{"compound": "the reaction PtCl2(CO)2* → PtCl2(CO)* + CO* on Si-terminated PtSi(011) (axes b < a < c) precovered with 17.7 Pt per nm²", "system": "1.58 nm² cell", "method": "harmonic transition-state theory on RPBE//rev-vdW-DF2", "remark": "the surface itself rearranges; an adsorbed state may be short-lived; may be too fast, as any rise to the separated fragments isn't counted", "lg(k_fwd/s⁻¹) at 200 °C": 12.6, "lg(k_fwd/s⁻¹) at 300 °C": 12.6, "lg(k_fwd/s⁻¹) at 400 °C": 12.7}
{"compound": "otherwise unpassivated Si(001)-(2×1) with Ge in the topmost layer", "system": "reaction AsH2* → AsH* + H* (decomposition of an adsorbed fragment; the group's H moves to a surface Ge atom that is two bonds from its site, and its As atom bonds to a surface Ge atom that is two bonds from its site) at the two atoms of one dimer (Ge-AsH2 and Ge-H), lateral cell area of 2.36 nm²", "method": "HSE06-D3(BJ)//r²SCAN+rVV10", "remark": "not checked against measurements; a bare dimer is flat rather than buckled in some state; a state with two lone dangling bonds may have a lower, spin-polarized form", "reaction energy, E(products) − E(reactants) [eV]": 0.11}
{"compound": "In-Zn-O in the amorphous phase (In:Zn at. ratio 1:5)", "system": "O atom (bonded to 2 In and 2 Zn at 1.93 to 2.29 Å), quenched structure 4, no defects", "method": "HSE06 on r²SCAN geometries", "remark": "such values missed their lab check; a learned potential made the glass", "¹⁷O quadrupole coupling constant (C_Q) [MHz]": 1.75}
{"compound": "gas-phase reaction between SiCl(CH3)3 and SiCl3 yielding Si(CH3)3 and SiCl4 by abstraction", "method": "ωB97M-V//ωB97X-D3(BJ)", "quantum tunnelling correction factor at 100 °C from the Eckart model for the highest transition state": 1, "quantum tunnelling correction factor at 200 °C from the Eckart model for the highest transition state": 1, "quantum tunnelling correction factor at 300 °C from the Eckart model for the highest transition state": 1, "quantum tunnelling correction factor at 400 °C from the Eckart model for the highest transition state": 1}
{"compound": "ordered Hf0.5Zr0.5O2", "space_group": "P-1", "system": "W at the Hf position, alloy with ordered site occupancies", "method": "r²SCAN with HSE06 band edges", "remark": "a charge may not be stable; the carriers may be the host's own; a further charge may be stable", "lowest thermodynamically stable charge state [e]": -4}
{"compound": "In-Ga-O in the amorphous phase (In:Ga at. ratio 2:1)", "system": "In atom (bonded to 5 O; to 6 O without the defect; 3.71 Å from the defect) at interstitial H (charge -1; as H on metal; nearest metals Ga at 1.6 Å, In at 2.3 Å, In at 2.9 Å, In at 3.5 Å and In at 3.6 Å)", "method": "HSE06 on r²SCAN geometries", "remark": "such values missed their lab check, which had only other elements; a learned potential made the glass; usually not the lowest form at this charge; includes a lasting rearrangement of the glass", "¹¹⁵In NMR quadrupolar coupling parameter C_Q [MHz]": 503}
{"compound": "an extra Mo atom in amorphous La2Si2O7", "system": "charge +1, Fermi level at mid-gap, mean over cells' lowest sites", "method": "r²SCAN", "remark": "not checked against measurements; a learned potential made the glass", "solution energy with respect to elemental bulk Mo [eV]": 2.73, "incorporation energy relative to an isolated Mo atom [eV]": -2.89}
{"compound": "subsurface H migration toward the (10-11) surface of Ru", "system": "1.5 × 10¹⁴ H atoms/cm², migration from the most favorable site 2.15–4.3 Å deep to the most favorable one no deeper than 2.15 Å", "method": "BEEF-vdW on rescaled rev-vdW-DF2 geometries", "remark": "the same calculation in rev-vdW-DF2 missed its lab check", "Ea (overall, without ZPE) [eV]": 0.49}